{"compound": "monoclinic HfO2", "space_group": "P21/c", "system": "N on O's site, on the O site with 3 Hf neighbours at a mean 2.08 Å, net spin 1 μB at charge 0 and 0 μB at charge -1, in a metastable form at charge -1", "method": "HISS + one-dimensional multiphonon theory with HSE06 coupling", "remark": "one charge is never the lowest (negative U); the host also self-traps holes; other routes probably dominate; near or past the s-wave limit, so it only shows fast capture; such values missed their lab check badly, and real capture can be far faster", "σ_p(T = 300 K) for direct multiphonon capture of a hole at a defect of charge -1 [cm²]": 2.9e-18}
{"compound": "α-quartz SiO2", "space_group": "P3221", "system": "Hf on Si's site next to a vacancy of O, net spin 0 μB at charge 0 and 1 μB at charge -1", "method": "HSE06 + one-dimensional multiphonon theory", "remark": "the same atoms are lower as another defect; such values missed their lab check badly, and real capture can be far faster", "electron capture cross-section σ_n at 300 K via direct multiphonon emission, defect charge q = 0 before capture [cm²]": 4e-15, "electron capture cross-section σ_n at 150 K via direct multiphonon emission, defect charge q = 0 before capture [cm²]": 6.1e-15, "electron capture cross-section σ_n at 450 K via direct multiphonon emission, defect charge q = 0 before capture [cm²]": 3.1e-15, "direct multiphonon electron capture coefficient at 300 K for the defect in charge state 0 [cm³/s]": 6.7e-08, "thermal activation energy of σ_n near 300 K, electron capture at q = 0 [eV]": -0.02}